rev-vdW-DF2 predicts that atomic Al adsorbed on Al/Rh-terminated RhAl(110) precovered with 7.9 P per nm² (surface cell area 1.01 nm²) (remark: the surface itself rearranges; the layer has a lower arrangement that the search missed; the search may have missed a lower arrangement of the layer) has a shortest bond from adsorbate Al to surface P of 2.48 Å, a shortest bond from adsorbate Al to surface Al of 2.72 Å and a shortest bond from adsorbate Al to surface Rh of 3.04 Å.